compound  space group  case  functional  remark  result
Sr2LuNi3O7  Pmm2  -  DFT (r2SCAN)  -  largest local spin magnetic moment μ_spin 1.440 μ_B
Tl₃SbI₆  Fm-3m  pressure: 6 GPa  AM05  -  volume 38 Å^3/atom
W4MoN5  Cm  -  WC  -  density of states within about 0.2 eV of the Fermi energy 0.540 states/eV per atom
CSi₃O₈  C2/m  -  SevenNet-l3i5 (machine-learned potential)  doubtful: it relaxed to a cell whose proportions differ from the given one's by over 8%; without LO-TO splitting  highest-frequency Γ mode without LO–TO splitting 1194 1/cm